{"formula": "NiPt2Fe", "sg": "P4/mmm", "xc": "DFT-PBE", "DOS near EF (about ±0.2 eV) [states/eV per atom]": 0.862, "spin polarization near EF [%]": -54.02, "largest local magnetic moment (spin contribution) [Bohr magnetons]": 3.185}
{"formula": "rock salt hafnium monoboride", "xc": "DFT (LDA)", "DOS near EF (about ±0.2 eV) [states/eV per atom]": 0.554, "Fermi-surface average of vF [10⁵ m/s]": 6.758}
{"formula": "SbTe2", "sg": "P-3m1", "xc": "DFT-r2SCAN", "remark": "doubtful: the k-mesh, or the interpolation on it, may be too coarse", "DOS near EF (about ±0.2 eV) [states/eV per atom]": 0.720, "Fermi-surface average of vF [10⁵ m/s]": 7.900}
{"formula": "VWTiC2", "sg": "R3m", "case": "+1.2% isotropic strain within the (0001) plane", "xc": "DFT-PBEsol", "DOS near EF (about ±0.2 eV) [states/eV per atom]": 0.424, "energy difference ΔE with respect to the unstrained lattice [meV/atom]": 4.521, "average in-plane stress (tensile positive) [GPa]": 5.618}